Calculated properties

Ba2In2O5 in Ima2, (211) surface | r2SCAN | γ_surf: 1.0 J/m2
A15 Nb3Sb(100) surface | r2SCAN | γ_surf: 2.2 J/m2
Mn3TeO6 (manganese orthotellurate) in R-3, (0001) slab | r²SCAN+U (remark: may be polar) | γ_surf: 1.0 J/m2
V5C2(131) surface in C2/m | r2SCAN | γ_surf: 3.0 J/m2
Ra2Sn(201) surface in Pnma | r2SCAN (remark: perhaps lowered by a distortion) | γ_surf: 0.5 J/m2
La2MnO2Se2(001) surface in Cmc2_1 | r2SCAN | γ_surf: 0.6 J/m2
Hf4AlC2(130) surface in Cmcm | r2SCAN | γ_surf: 1.9 J/m2
V3Re(331) surface in Fm-3m | r2SCAN | γ_surf: 3.2 J/m2
Au4Cd10As(01-18) surface in R-3m | r2SCAN | γ_surf: 0.6 J/m2
Ca(BrO3)2·H2O in P21/c, (010) surface | r2SCAN (remark: perhaps lowered by a distortion) | γ_surf: 0.3 J/m2
Zn4O3Te in I-42m, (102) surface | r2SCAN | γ_surf: 0.3 J/m2
Fe3GaSi2(11-20) surface in P6/mmm | r2SCAN | γ_surf: 2.1 J/m2
CuGaSiSe4(100) surface in I-4 | r2SCAN | γ_surf: 0.4 J/m2
YNi2B2C (yttrium nickel borocarbide) in I4/mmm, (112) slab, nonmagnetic calculation | r2SCAN | γ_surf: 1.7 J/m2
ordered Mg0.75Zn0.25O(210) surface in Pmn2_1 | r2SCAN | γ_surf: 1.4 J/m2
DyVO4 (dysprosium vanadate) in I4_1/amd, (100) slab | r²SCAN+rVV10 | γ_surf: 0.8 J/m2
Ca3Au2Bi(001) surface in Pnma | r²SCAN+rVV10 | γ_surf: 0.8 J/m2
ordered ZnTe0.8S0.2(010) surface in Imm2 | r²SCAN+rVV10 | γ_surf: 0.4 J/m2
Hf2NiGa3(12-32) surface in R-3m, nonmagnetic calculation | PBEsol | γ_surf: 1.9 J/m2
In3VO7 in Cmcm, (110) surface | r2SCAN | γ_surf: 0.9 J/m2
Sc12Ni6In(321) surface in Im-3 | r2SCAN | γ_surf: 1.4 J/m2
K2Zn5As4(001) surface in Cmcm | r²SCAN+rVV10 | γ_surf: 0.6 J/m2
ordered LiMg0.25Hg0.75(015) surface in Immm | r2SCAN | γ_surf: 0.7 J/m2
Rb3Se2S in P-62m, (10-11) surface | r²SCAN+rVV10 | γ_surf: 0.3 J/m2